DFT results

Crystal  Case  Theory  Remark  Arrhenius activation energy of the reaction from the adsorbed state at 250 °C [eV]  lg(k/s⁻¹) for the reaction starting from the adsorbed state, 250 °C  log10 of the reverse rate constant in s⁻¹ at 250 °C  Base-10 logarithm of the reactive sticking coefficient, 250 °C
methylated amorphous SiO$_{2}$ as a model for SiOCH, with 2.8 Si–CH$_{3}$ nm⁻² and 1.4 OH nm⁻²  reaction [C4H9O3P]H* + Ru(EtCp)(dmpd) → [C4H9O3P]Ru(EtCp)* + Hdmpd (Ru(EtCp)(dmpd) = (2,4-dimethylpentadienyl)(ethylcyclopentadienyl)ruthenium) at a full inhibitor layer of butylphosphonic acid (bound by BuPO3H2 + OH* → PC4H10O3* + H2O; 0.7 per nm²), surface cell area 1.45 nm², p = 10 Pa  transition-state theory on optB88-vdW//r²SCAN+rVV10  not checked against measurements; from a constrained structure, not a true saddle; one patch of a glass that a learned potential made; the slab may have a lower form; the top may be a constrained point on the way into the layer; with estimated vibrations  1.67  -2.4  3.2  -11.5